First-principles data

Task: estimate the DFT (PBE) result for La4Ti3O12 (R-3).
Answer: formation energy -3.32 eV per atom

Task: estimate the r2SCAN+U+rVV10 result for CrRb3Cl5 (No. 15).
Answer: formation energy -1.92 eV per atom

Q: What does r2SCAN meta-GGA give for SnLi4 (No. 166)?
A: The formation energy is -0.38 eV per atom.

Q: What does r2SCAN meta-GGA give for Ba2ZnP2 (Ibam)?
A: The formation energy is -1.10 eV per atom.

Task: estimate the r2SCAN+U result for WSnSr2O6 (No. 14).
Answer: formation energy -2.50 eV per atom

Task: estimate the r2SCAN+rVV10 result for SnMgLi2Se4 (No. 82).
Answer: formation energy -1.09 eV per atom

Measurements on Ag2Se (P212121) find a formation enthalpy of -0.131 eV/atom (298 K).
Q: What does r2SCAN meta-GGA give for Ag2Se (No. 63)?
A: The formation energy is -0.08 eV per atom.

In the lab, AlPO4 (phase not stated) shows a formation enthalpy of -1733.8 kJ/mol (single crystal, 298 K).
Q: What does r2SCAN+rVV10 give for AlPO4-5 (No. 184)?
A: The formation energy is -2.84 eV per atom.

Task: estimate the DFT (PBE) result for ZrSrAg2O4 (No. 12).
Answer: formation energy -2.03 eV per atom

Q: What does r2SCAN+rVV10 give for BeP2O6 (No. 192)?
A: The formation energy is -2.47 eV per atom.

Task: estimate the DFT (PBE) result for SnAgEr (No. 186).
Answer: formation energy -0.57 eV per atom

Q: What does r2SCAN meta-GGA give for Ca3Cu3Ge4 (Cmcm)?
A: The formation energy is -0.51 eV per atom.

Q: What does r2SCAN+rVV10 give for AlCsSiO4 (No. 173)?
A: The formation energy is -3.06 eV per atom.

Task: estimate the r2SCAN+rVV10 result for LaCI (No. 12).
Answer: formation energy -1.10 eV per atom

Q: What does r2SCAN meta-GGA give for HfZnO3 (No. 161)?
A: The formation energy is -2.87 eV per atom.

Task: estimate the DFT (PBE) result for perovskite-type Rh3CeB.
Answer: formation energy -0.75 eV per atom